DFT results

formula & symmetry & system & functional & result \\
\hline
InGa5TeSe5 & Cm & - & HSE06+D3 & volume per atom 27.0 Å³/atom \\
Ti$_{6}$C$_{2}$O & No. 136 & (001) facet, slab thickness = 13.7 Å & r²SCAN+D3(BJ)-ATM & DOS within ~0.2 eV of E$_{F}$ 0.691 states/eV per atom \\
NaTlSbCl$_{6}$ & No. 149 & - & SCAN & DOS within ~0.4 eV of E$_{F}$ 0.290 states/eV per atom \\
La3GeS2 & P-3m1 & Sb substituting for Ge, 1 in 4 & PET-OMat-S (machine-learned potential) & energy of substitution -0.69 eV \\